compound & space group & system & theory & remark & result \\
\hline
InGaS3 & Cmc21 & -3% uniaxial strain along [100], other dimensions held & r²SCAN+D3(BJ) & - & frequency of the lowest Γ-point optical mode (negative values denote imaginary frequencies) 43.34 1/cm \\
Mo4W5 & P-3m1, trigonal & +3% shear, axes [1-100] and [0001] & EAM (force field) & - & total energy per atom referenced to zero strain 6.496 meV/atom; shear stress 4.367 GPa \\
yavapaiite-type BaO8P2Zr & - & - & r²SCAN0 & - & calculated smallest direct gap 7.383 eV \\
AsCaP3Pd2 & Imm2, orthorhombic & under biaxial strain of +2.4% in the (001) plane & PBEsol & - & mean atomic volume 20 Å^3/atom \\
La4P3Sb & Cmmm, orthorhombic & in the unit cell of Y4P3Sb & r²SCAN & - & frequency of the lowest Γ-point optical mode (negative values denote imaginary frequencies) 74.50 1/cm \\
Cu2FeGa4 & I4/mmm, tetragonal & - & HSE06 & - & calculated band gap 0.0 eV \\
PNO & I212121 & -0.8% uniaxial strain along [100] & r²SCAN & without LO-TO splitting & highest optical phonon frequency at Γ 1280 1/cm \\
Ag2CdSeSiTe3 & Cm, monoclinic & under biaxial strain of -3.6% in the (100) plane & LDA & - & mean atomic volume 27 Å^3/atom \\
MoZn4Zr & F-43m, cubic & under biaxial strain of -0.5% in the (111) plane & PBEsol & - & frequency of the lowest Γ-point optical mode (negative values denote imaginary frequencies) 100.5 1/cm \\
ClSeV & P21/m, monoclinic & - & rVV10 & doubtful: the run may have ended in a false, metastable or unconverged electronic or spin state & mean atomic volume 21 Å^3/atom \\
As5B2Ga4Sb & P3m1, trigonal & - & PBE0 & - & calculated smallest direct gap 1.130 eV \\
V6C3N & R3 & - & r²SCAN & - & electron-phonon resistivity at 300 K 76 μΩ·cm \\